Calculated properties

## rhombohedral scandium indium aluminum oxide Sc2InAlO6 in No. 146
WC results
hole mass (harmonic mean over directions): 1.605 m_e

## orthorhombic manganese cobalt platinum oxide MnCoPt2O6 in No. 65
PBE+U results
net moment: 0.00 μB per atom